DFT results

RaCaSeTe (R3m, #160); PET-MAD-S 1.6 (machine-learned potential); volume per atom: 36.2 Å^3/atom
ordered Al0.5Ga0.5N (R-3m, #166); PET-OMat-S (machine-learned potential) (remark: without LO-TO splitting); highest-frequency Γ mode without LO–TO splitting: 660 cm⁻¹
KGaH2 (Cmcm); TM; calculated band gap E_g: 1.24 eV
SrBi2O4 (C2/m), +1.5% biaxial strain in the (100) plane; HSE06+D3(BJ); volume per atom: 17.6 Å^3/atom
SrAl2C2 (P-3m1, #164); DFT-r2SCAN; reciprocal of the direction-averaged inverse hole effective mass: 0.458 mₑ
LaNi3Cu2 (P6/mmm), +1.2% biaxial strain in the (0001) plane; DFT-HSE06; wavenumber of the lowest-lying optical phonon at the Brillouin zone centre (negative if imaginary): 38.79 cm⁻¹
Ba2FeO3 (Immm); optB86b-vdW; average DOS within approximately ±0.2 eV of the Fermi level: 0.351 states/eV per atom; spin polarization around the Fermi energy: -67.29 %; largest atomic spin magnetic moment: 2.392 Bohr magnetons
LuTaO4 (lutetium tantalate) (P2/c, #13), uniaxial strain ∥ [010]: +2.4%, transverse dimensions constant; PET-MAD-S 1.6 (machine-learned potential); E_strain: 2.932 meV per atom; uniaxial stress (+ tensile, − compressive): 3.010 GPa
Ag2MgSnS3Se (Cm, #8); DFT-PBEsol; E_form: -0.52 eV/atom
CaLu2AlO (P4/mmm); HSE12s; volume per atom: 20.4 Å^3/atom
Hg5Se4Te (R3m), +2.4% uniaxial strain along [0001]; DFT (LDA); E_strain: 2.684 meV per atom; uniaxial stress (+ tensile, − compressive): 1.232 GPa
Ca3PbGa4O10 (P1, #1); WC; reciprocal of the direction-averaged inverse hole effective mass: 1.436 mₑ
layered perovskite K2SrTa2O7, at 3 gigapascals; DFT-HSE06; calculated direct band gap: 4.012 eV
Ni2CuAl (Fmmm, #69); DFT-PBEsol; calculated band gap E_g: 0.00 eV
Sr2CuZn (R3m, #160); DFT-PBEsol; E_form: -0.13 eV/atom
CS2 (carbon disulphide) (Cmce, #64), at 1.5 gigapascals; rVV10; volume per atom: 22.1 Å^3/atom
CaLa2Ga3 (P4/mmm, #123), uniaxial strain ∥ [001]: +2.4%, transverse dimensions constant; DFT-HSE06; wavenumber of the lowest-lying optical phonon at the Brillouin zone centre (negative if imaginary): 57.12 cm⁻¹
Sr6AlFeO2 (Fm-3m), -1.5% uniaxial strain along [111], other dimensions held; DFT-HSE06 (remark: doubtful: the run may have ended in a false, metastable or unconverged electronic or spin state); total magnetic moment per atom: 0.14 μ_B/atom
LiFe2IO6 (R3, #146); HISS (remark: without LO-TO splitting); highest-frequency Γ mode without LO–TO splitting: 754 cm⁻¹
ordered In0.25Al0.75P0.5As0.5 (P-4m2, #115), uniaxially strained by -1% along [110]; mTASK; calculated direct band gap: 2.446 eV
IrPtGe (F-43m, #216); DFT-PBEsol; single-crystal elastic constant C44: 61.82 GPa; Poisson's ratio ν_H in the Hill approximation: 0.350; longitudinal sound velocity v_l (polycrystalline): 4.594 km s⁻¹; transverse elastic wave velocity in the polycrystal: 2.206 km s⁻¹; Debye temperature from elastic constants: 294.0 K
Hf2N2O (I4/mmm, #139); DFT-PBEsol; polycrystalline shear modulus in the Voigt-Reuss-Hill approximation: 43.66 GPa; E_VRH: 120.7 GPa; single-crystal elastic constant C11: 210.2 GPa; single-crystal elastic constant C12: 147.2 GPa; single-crystal elastic constant C13: 136.5 GPa
AgHS (Aem2, #39); LC-ωPBE; calculated band gap E_g: 7.96 eV
MgLaLuSiO6 (R3, #146); SevenNet-0 (machine-learned potential); volume per atom: 11.0 Å^3/atom